formula & space group & functional & bulk elastic modulus [GPa] \\
\hline
Sn$_2$YZn & P4/mmm & GGA-PBEsol & 68 \\
CdSb2 & Pna21 & GGA-PBEsol & 38 \\
Ga$_4$PAsSb$_2$ & P$\bar{4}$m2 & SevenNet-l3i5 (machine-learned potential) & 54 \\
KLuO2 & P63/mmc & PBE0 & 92 \\